HSE06 + spin-orbit coupling predicts that IrAl3 (P63/mmc) has an intrinsic Seebeck coefficient at room temperature of -4 uV/K, an intrinsic Seebeck coefficient at 600 K of -7 uV/K and an intrinsic Seebeck coefficient at 900 K of -8 uV/K.
HSE06 + spin-orbit coupling predicts that Se2Te (R-3m, No. 166) has an intrinsic charge-carrier density (ni, 300 K) of 4.7e+16 per cm³, an intrinsic charge-carrier density (ni, 600 K) of 1.7e+18 per cm³ and an intrinsic charge-carrier density (ni, 900 K) of 8.3e+18 per cm³.